Simulation summary

compound  symmetry  method  remark  formation energy referenced to the P63/mmc phases of CsCl and CsBr [meV atom⁻¹]
Cs3BrCl2  #63  AM05  doubtful: it includes the strain energy of another functional's geometry  3.376